{"compound": "Y,Gd-codoped t-Hf0.5Zr0.5O2 (P42/nmc) with 6.25% Y and 6.25% Gd on the cation sublattice and 3.12% of O sites vacant for charge compensation", "system": "fully relaxed, single Hf14Zr14Y2Gd2O62 SQS", "method": "DFT (PBEsol)", "remark": "the same calculation in r2SCAN+rVV10 missed its lab check; the tetragonal cell is distorted, and is tetragonal only on average; nearer to cubic than to tetragonal", "mean static dielectric constant at fixed strain": 31.6, "lowest eigenvalue of the clamped static dielectric tensor": 27.3, "intermediate principal component of the static permittivity tensor (clamped)": 32.6, "largest eigenvalue of the static dielectric tensor at fixed strain": 35.1}